Formula; Space group; System; lab value; Functional; Result
Ti₂HfCN₂; Immm; at 12 gigapascals; -; DFT-PBE; "length of lattice vector a 3.053 Å; b-axis length 4.368 Å; c 9.137 Å; density 8.566 g/cc; average distance from each atom to its closest neighbor 2.148 Å; shortest Ti nearest-neighbour distance 2.137 Å"
Ga₆P₅As; P3m1; -; -; DFT-PBE; "length of lattice vector a 3.912 Å; c 19.34 Å; density 4.199 g/cc; average distance from each atom to its closest neighbor 2.397 Å; shortest As nearest-neighbour distance 2.432 Å; first-shell As bond distance (max.) 2.486 Å"
DyCoPt; P6₃/mmc; -; -; DFT-PBE; "length of lattice vector a 4.128 Å; c 7.689 Å"
dicobalt phosphide; Fm3̄m; -; Co2P (C23, Pnma): density = 7.5 g/cm³; DFT-PBEsol; "length of lattice vector a 5.095 Å; density 7.473 g/cc; average distance from each atom to its closest neighbor 2.206 Å; shortest P nearest-neighbour distance 2.206 Å; first-shell P bond distance (max.) 2.206 Å"
LuVHg; Fmm2; -3% biaxial strain in the (010) plane; -; DFT-PBEsol; "length of lattice vector a 4.819 Å; b-axis length 5.052 Å; c 9.532 Å; density 12.21 g/cc; average distance from each atom to its closest neighbor 2.843 Å; shortest Lu nearest-neighbour distance 2.887 Å"
MgCdSn2O6; R3; -; -; DFT-PBE; "length of lattice vector a 5.455 Å; c 14.65 Å; density 6.205 g/cc; average distance from each atom to its closest neighbor 2.094 Å; shortest Cd nearest-neighbour distance 2.232 Å; first-shell Cd bond distance (max.) 2.516 Å"
Ag₂CuSn; P3m1; -; -; DFT-r2SCAN; "length of lattice vector a 3.066 Å; c 8.905 Å; density 9.115 g/cc; average distance from each atom to its closest neighbor 2.746 Å"
Fe₂CoNi; P2/m; -; -; DFT-PBEsol; "length of lattice vector a 4.306 Å; b-axis length 2.459 Å; c 4.319 Å; density 8.858 g/cc; average distance from each atom to its closest neighbor 2.459 Å; conventional unit cell angle β 110.0 degrees"